Computed values

Crystal  Method  Remark  Thermochemical threshold at 0 K [eV]
dissociative attachment process e + AlI2 → I⁻ + AlI in the gas phase  CCSD(T)//ωB97X-D3(BJ)  not checked against measurements  -1.36